Calculated properties

Q: What does DFT (r2SCAN) give for F diffusion along the Σ13 symmetric tilt grain boundary of bcc W with boundary plane (510) and tilt axis [001] (remark: this method missed its lab check)?
A: The ΔE_seg (reference: most stable solute site in bulk W, negative = segregation favored) is -3.71 eV.

Q: What does DFT (r2SCAN) give for ruthenium (Fm-3m) (relaxed [100] tensile loading at a fixed hydrostatic pressure of 4 GPa, with the pressurized crystal as the stress and strain reference) (remark: past the first instability in r2SCAN)?
A: The Cauchy stress at 22.5% tensile strain is 51.8 GPa, the Cauchy stress at 25% tensile strain is 51.7 GPa, the Cauchy stress at 27.5% tensile strain is 51.4 GPa, the Cauchy stress at 30% tensile strain is 50.9 GPa and the Cauchy stress at 32.5% tensile strain is 49.2 GPa.

Task: estimate the PBEsol on HSE06 geometries result for the Sb(Si)–S(Si) center in diamond cubic silicon (Fd-3m) (charge 0, spin 1/2, about C3v symmetry, nucleus: Si with 4 Si at 2.36 to 2.37 Å, 5.87 Å from the atom with the most spin, mean of 6 alike) (remark: the cell is far too small for this state; the isotropic part lacks core polarization).
Answer: A_iso(²⁹Si) -19.8 MHz and ²⁹Si dipolar hyperfine coupling T (A∥ = a_iso + 2T) -0.33 MHz

Q: What does HSE06 ΔSCF give for a Si atom (bonded to 4 C at 1.87 to 1.95 Å; 3.0 Å from the defect's centre; 3.8 Å into the 4H-SiC from the interface) at a Si vacancy (charge -1; spin moment 1 μB; 2.2 Å into the 4H-SiC from the interface) in a stack of SiO2 on 4H-SiC(11-20) (remark: atoms' shifts narrowly missed their lab check; one small model of the interface; the mean of any spin-split line; includes a wider rearrangement of the stack; atoms move off their sites; the frozen core made Si's shifts 12% too large in test molecules)?
A: The ΔE_B(Si 2p) relative to the mean E_B inside the 4H-SiC without the defect is -0.34 eV.

Task: estimate the DFT (r2SCAN) result for tungsten carbide (P-6m2) (WC-type crystal, [0001] shear loading on (10-10), cell otherwise free to relax) (remark: not checked against measurements).
Answer: engineering shear strain at peak shear stress 15.1 %

Q: What does DFT-PBEsol give for the band of the O-H stretch of weakly hydrogen-bonded OH bonded to Si (the higher in wavenumber of 2 such; 2 modes per cell) at the reacting site before the step O-H* + HfCp(NMe2)3 → O-Hf(C5H5)(NMe2)2* + HNMe2 on α-cristobalite SiO2(101) slab bearing 4.9 single silanols (≡Si-OH) per square nanometer of surface (cell area 1.6 nm²) (remark: not checked against measurements)?
A: The infrared intensity I_⊥ (per cell, field perpendicular to the surface plane) is 2.6 km/mol.

Q: What does DFT (r2SCAN) give for an In atom (bonded to 5 O; 2.63 Å from the defect) at an O vacancy holding two H (charge +2; as one H on metal and a hydroxyl; the missing O was bonded to 2 In and 1 Ga; nearest metals Ga at 1.9 Å, In at 2.2 Å, In at 2.2 Å, In at 3.4 Å and In at 3.7 Å) in amorphous ternary oxide containing indium and gallium in a mole ratio of 2 to 1 (remark: not checked against measurements; a learned potential made the glass; without the cell's charged background, about 0.2 eV higher per unit of positive charge; with the core hole its sign may differ)?
A: The ΔE_B(In 1s, initial state) with respect to the pristine-film In average is 0.29 eV and the ΔE_B(In 1s, initial state) with respect to the same site in the defect-free cell is 0.24 eV.

Task: estimate the hybrid DFT (HSE06) result for Nb on Zr's site next to a vacancy of O in monoclinic ZrO2 (P21/c) (charge 0, spin 1/2, on the O site with 4 Zr at a mean 2.21 Å, about C1 symmetry, nucleus: Zr with 7 O at 2.05 to 2.28 Å, 3.41 Å from the atom with the most spin) (remark: hardly checked against measurements for such a metal; the isotropic part is numerically unsure by about 3 MHz; the isotropic part lacks core polarization).
Answer: ⁹¹Zr Fermi contact term A_iso -9.00 MHz

Q: What does DD-PBE0 on HSE06 geometries give for Cl on C's site next to P on C's site in 4H-SiC (P63mc) (4H polytype, charge -1, spin 1/2, on the hexagonal site of C and the quasi-cubic site of C, about C1 symmetry, nucleus: Si with 3 C at 1.83 to 1.84 Å and 1 Cl at 2.38 Å, with the most spin) (remark: probably depends on the cell's size)?
A: The net unpaired spin inside the atomic Voronoi polyhedron is 0.253 electrons.

Task: estimate the ωB97M-V//ωB97X-D3(BJ) result for gaseous CoH(cod)⁺ (doublet, rearranged, cation of: (1,5-cyclooctadiene)hydridocobalt) (remark: a ground state's spin is unsure; spin-contaminated).
Answer: E_elec(S = 3/2) − E_elec(S = 1/2) 0.01 eV

Q: What does hybrid DFT (HSE06) give for interstitial O atom in the vicinity of the a-Hf0.5Zr0.5O2/a-SiO2 interface (1.2 Å deep in the amorphous Hf0.5Zr0.5O2 measured from interface #1, number of Zr bonds 3 for charge +1 e and 3 for charge -2 e) (remark: one site in one model; the glass itself may hold the carrier; includes a wider rearrangement of the stack; the defect moves or rebonds away from this site; not converged with the cell's size; this method missed its lab check; includes rebonding)?
A: The Franck–Condon (vertical) transition level from charge +1 to 0, above E_v of a-Hf0.5Zr0.5O2 is 1.58 eV, the E(q = 0, geometry of q = +1) − E(q = 0, relaxed geometry) is 1.49 eV and the 1D configuration coordinate offset ΔQ, charge states +1/0 is 13.9 amu^½ Å.

Q: What does G0W0@ωB97X-D3(BJ)//ωB97X-D3(BJ) give for gaseous AsH2(NMe2) (name: (dimethylamino)arsine)?
A: The E_B of occupied level 1 (numbered from the HOMO, degenerate levels grouped) is 8.8 eV, the E_B of occupied level 2 (numbered from the HOMO, degenerate levels grouped) is 9.9 eV, the E_B of occupied level 3 (numbered from the HOMO, degenerate levels grouped) is 12.4 eV, the E_B of occupied level 4 (numbered from the HOMO, degenerate levels grouped) is 12.9 eV, the E_B of occupied level 5 (numbered from the HOMO, degenerate levels grouped) is 13.2 eV and the E_B of occupied level 6 (numbered from the HOMO, degenerate levels grouped) is 14.1 eV.

Q: What does ωB97M-V/SMD//B3LYP-D4 give for HF/H3O⁺ cleavage of the Si–H bond of the silicon model cluster Si(SiH3)(OH)2–H in water (microsolvated by 3 additional H2O, c(preassociated etchant) = 1 mol/L, associative path) (remark: this method missed its lab check; the change with temperature is unreliable)?
A: The ΔG‡ at 80 °C (maximum rise in G from the reactants or any prior minimum) is 77.4 kJ mol⁻¹ and the log₁₀(k_TST/s⁻¹) per bond (80 °C, [preassociated etchant] = 1 M) is 1.4.

Q: What does harmonic transition-state theory on r2SCAN+rVV10//rev-vdW-DF2 give for the bond-breaking step Al(C2H5)3Cl* → Al(C2H5)2Cl* + C2H5* on η2-CuAl(001) (b < c < a) terminated in Al/Cu (remark: the same calculation in rev-vdW-DF2 missed its lab check on barriers)?
A: The log₁₀ of the forward rate constant k_f (s⁻¹) at 200 °C is 6.9, the log₁₀ of the forward rate constant k_f (s⁻¹) at 300 °C is 7.8, the log₁₀ of the forward rate constant k_f (s⁻¹) at 400 °C is 8.4 and the log10 k_b (s⁻¹ per site, unit coverages) at 300 °C is 0.9.

Q: What does LAK on r2SCAN geometries give for a Ga atom (bonded to 4 O; 3.56 Å from the defect) at interstitial H (charge +1; as a hydroxyl; nearest metals Ga at 2.4 Å, Ga at 2.6 Å, In at 2.6 Å, Zn at 2.8 Å and In at 3.3 Å) in amorphous In-Ga-Zn oxide (In:Ga:Zn = 1:4:1) (remark: such values missed their lab check; a learned potential made the glass; includes a lasting rearrangement of the glass)?
A: The C_Q(⁷¹Ga) is 14.7 MHz.

Q: What does r2SCAN+rVV10 give for the etch step (*N)2(*NH)SiCl + HF(g) + H2O(g) → (*N)2SiClF···*NH2 + H2O(g) (HF adding across the Si-N back bond (to *NH), with H2O as the proton's relay) on β-Si3N4(0001) surface with 6.0 NH2 groups and 6.0 NH groups per nm² (1.50 nm² surface cell) (remark: not checked against measurements; other bonds change too)?
A: The overall reaction energy (isolated reactants to isolated products) is -1.10 eV.

Task: estimate the HISS result for N on O's site next to Ta on Hf's site in monoclinic HfO2 (P21/c) (on the O site with 3 Hf neighbours at a mean 2.08 Å, net spin 1 μB at charge +3 and 0 μB at charge +2, in a metastable form at charge +2) (remark: one charge is never the lowest (negative U); the pair isn't bound at some charges; this method missed its lab check).
Answer: (+3/+2) defect level above the top of the valence band 2.38 eV and (+3/+2) defect level below the bottom of the conduction band 4.19 eV

Q: What does DD-r2SCAN give for the Na(Mg)–Li(Mg) center in B1 magnesium oxide (lowest formation energy configuration for each q) (remark: not checked against measurements)?
A: The acceptor ionization energy (0/−1) is 1.66 eV, the pressure coefficient of the (0/-1) transition level relative to the valence band maximum is -2 meV/GPa and the pressure derivative of the (0/-1) level depth below the conduction-band minimum is 67 meV/GPa.

Task: estimate the r2SCAN ΔSCF on r2SCAN+rVV10 geometries result for an N atom (in NH; bonded to H, and to 3 Rh of the surface) of the adsorbed product of the step NH2* → NH* + H* (earlier: NH2 is adsorbed alone) on bare Rh(111) (coverage 1.01 per nm²) (remark: not checked against measurements; the product may have lower forms).
Answer: N 1s BE shift from N with 3 bonded H neighbors in NH3 vapor (WF of the adsorbate-free surface added) -2.81 eV, nitrogen 1s chemical shift (initial-state part, relative to nitrogen bonded to 3 H in NH3 vapour, after adding the work function of the surface without adsorbates) 2.79 eV and final-state (FS) term of the N 1s CLS (ref. N bound to 3 H in NH3 gas, adsorbate-free surface WF added) -5.60 eV

Task: estimate the r2SCAN+rVV10 result for DEZ adsorbed on the clean Cu(110) surface (coverage 0.93 × 10¹⁴ cm⁻², molecular state).
Answer: adsorbate charge state from Bader charge analysis (net charge, electron gain negative) -0.10 e and adsorption-induced work function change -0.53 eV

Q: What does rev-vdW-DF2 give for one palladium atom incorporated on the nickel sublattice of NiSi at 3.3 Å below the Ni/Si-terminated (010) face (lattice constants ordered b < a < c) (remark: this method missed its lab check on pure metals)?
A: The formation energy of substitutional Pd on the Ni site, referenced to solid Pd and ferromagnetic solid Ni is 0.21 eV and the E_segr from a like site at 5.0 Å depth to this site (negative if exothermic) is -0.01 eV.

Task: estimate the r2SCAN+rVV10 result for a zero-bias junction of FE ZrO2(001) (Pca2_1) with N-terminated VN(111) on both sides (8 cation layers, rock-salt VN strained to match the film, abrupt interfaces, single domain, polarization referenced to cubic fluorite) (remark: the same calculation in HSE06 missed its lab check; the electrode is strained by up to 5.0%; an electrode reconstructed).
Answer: electron Schottky barrier height with polarization pointing toward the interface 2.80 eV and E_F − E_V at the interface that the polarisation points towards 1.65 eV

Task: estimate the LAK ΔSCF on r2SCAN geometries result for a hydroxyl's O at an O vacancy holding two H (charge +2) in amorphous In-Ga-Zn oxide (In:Ga:Zn = 2:3:1) (remark: a learned potential made the glass; some sites include a lasting rearrangement of the glass).
Answer: O 1s binding energy shift scatter (1σ, 8 sites) 0.33 eV

Q: What does r2SCAN+rVV10//rev-vdW-DF2 give for NHNH* → 2 NH* on Ir(100) (remark: the same calculation in rev-vdW-DF2 missed its lab check)?
A: The reaction barrier measured from the adsorbed reactant is 0.62 eV and the E_TS relative to the gas-phase reactant is -2.99 eV.

Task: estimate the r2SCAN+rVV10 result for a Pca2_1 Hf0.5Zr0.5O2(111) ferroelectric capacitor with Rh(111) electrodes under short-circuit boundary conditions (6 cation planes thick, ordered alloy, fcc Rh strained to fit the film, abrupt single-domain model, polarization counted from cubic fluorite, with 1/2 F added for each outermost cation at its top interface, polarized toward the top interface, at the interface that the polarization points away from) (remark: not checked against measurements; the film became distorted at an interface).
Answer: O(film)–Rh(electrode) contacts per unit interface area 11.0 per nm², minimum distance between O in the film and Rh in the electrode 1.97 Å, mean interfacial bond length between film O and electrode Rh 2.16 Å, Zr(film)–Rh(electrode) contacts per unit interface area 17.7 per nm², minimum distance between Zr in the film and Rh in the electrode 2.94 Å and mean interfacial bond length between film Zr and electrode Rh 3.46 Å

Task: estimate the RPBE-D3//r2SCAN+rVV10 result for C2H4 adsorbed on Si0.5Ge0.5(100), with OH on each dimer's Si and H on its Ge, on alternate sides of the row (coverage 0.82 per nm², intact) (remark: not checked against measurements; one random arrangement of the alloy; at best metastable, as a reacted form is lower in r2SCAN+rVV10).
Answer: energy of adsorption, negative when adsorption is favorable -0.33 eV

Q: What does r2SCAN+rVV10 give for Si-Ti co-doped Pbcn HfO2 (3.12 cat.% Si, 3.12 cat.% Ti) (no applied stress, one SQS realization with cell contents Hf30SiTiO64)?
A: The average QTAIM atomic charge of Si is 3.31 e, the average QTAIM atomic charge of Hf is 2.74 e, the average QTAIM atomic charge of Ti is 2.38 e and the average QTAIM atomic charge of O is -1.37 e.

Q: What does LC-ωPBE-D3(BJ)/SMD//B3LYP-D4 give for the aqueous reaction HOCl + H16Si10 (SMILES [SiH2]1[SiH]2[SiH2][SiH]3[SiH2][SiH]1[SiH2][SiH]([SiH2]2)[SiH2]3) → HCl + H16OSi10 (SMILES O1[SiH2][SiH]2[SiH2][SiH]3[SiH2][SiH]1[SiH2][SiH]([SiH2]2)[SiH2]3) (undissociated molecules at 1 mol/L in pure water, no explicit solvent) (remark: checked against only a few measurements)?
A: The ΔG at 25 °C is -371.4 kJ mol⁻¹.

Q: What does PBE0-D3(BJ)//ωB97X-D3(BJ) give for the protolysis of Al(CH3CH(CH3)O)(CH3)2 by HBr in the gas phase, giving Al(CH3CH(CH3)O)(CH3)Br and CH4 (remark: the same calculation in ωB97M-V missed its lab check on activation energies)?
A: The H(TS) − H(separated reactants) at 298 K on the singlet (S = 0) surface is -7.8 kJ mol⁻¹.

Task: estimate the HSE06 on r2SCAN geometries result for an In atom (bonded to 5 O; 3.51 Å from the defect) at interstitial H (charge -1; as H on metal; nearest metals In at 1.9 Å, In at 2.1 Å, In at 2.9 Å, In at 3.3 Å and In at 3.4 Å) in non-crystalline In2O3 (remark: such values missed their lab check, which had only other elements; a learned potential made the glass; usually not the lowest form at this charge; the sign means little, as η is near 1).
Answer: QCC C_Q for In-115 151 MHz

Task: estimate the rev-vdW-DF2//r2SCAN+rVV10 result for the etch step *PdCl + *Cl → PdCl2(g) (the Pd is an adatom, and takes Cl from the terrace) on Pd(111) with 1.0 Cl per nm² on its terrace (1.05 nm² cell) (remark: not checked against measurements; its electronic state is in doubt).
Answer: ΔE_rxn (to adsorbed products) -0.29 eV

Task: estimate the G0W0@ωB97X-D3(BJ)//ωB97X-D3(BJ) result for gaseous Rh(PF3)4 (name: tetrakis(trifluorophosphine)rhodium) (remark: not checked against measurements).
Answer: E_B of occupied level 1 (numbered from the HOMO, degenerate levels grouped) 8.0 eV, E_B of occupied level 2 (numbered from the HOMO, degenerate levels grouped) 9.3 eV, E_B of occupied level 3 (numbered from the HOMO, degenerate levels grouped) 9.6 eV, E_B of occupied level 4 (numbered from the HOMO, degenerate levels grouped) 9.9 eV, E_B of occupied level 5 (numbered from the HOMO, degenerate levels grouped) 10.4 eV and E_B of occupied level 6 (numbered from the HOMO, degenerate levels grouped) 11.5 eV